First-principles data

Compound	Case	Functional	Remark	Core-level Si 2p binding-energy shift (relative to the mean line inside the Si without the defect) [eV]
SiO2 on Si(001) (model 2)	Si atom (bonded to 4 Si at 2.33 to 2.48 Å; 2.6 Å from the defect's centre; 3.6 Å into the Si from the interface) at interstitial H (charge -1; 2.5 Å into the Si from the interface) in a stack	HSE06 ΔSCF	atoms' shifts narrowly missed their lab check; one small model of the interface; the frozen core made Si's shifts 12% too large in test molecules	-0.78